Computed values

CuAl2-type Ta2Ni (space group I4/mcm) was studied in PBEsol, where its E$_{form}$ equals -0.25 eV atom⁻¹.